Computed values

Formula, Case, Theory, Remark, Energy of mixing from InVCGe and GaVCGe as such sheets [meV/atom]
In2GaV3C3Ge3, sheet, PBEsol, doubtful: the cell and its end members may not have kept one structure, -10.54
InGa2V3C3Ge3, sheet, MS2, doubtful: it includes the strain energy of another functional's geometry, -9.780